the gas-phase reaction Mn(dmamp)2 → Mn(dmamp) + dmamp (dmamp: 1-dimethylamino-2-methyl-2-propoxo) was studied in PBE0-D3(BJ), where its Mn-O distance to the leaving ligand in the reactant equals 1.911 Å, its Mn-N distance to the leaving ligand in the reactant equals 2.328 Å, its total Wiberg-Mayer bond order to the leaving ligand equals 0.63, its Bader charge on the leaving ligand in the reactant equals -0.71 e and its electronic dissociation energy to unrelaxed fragments equals 450 kJ/mol.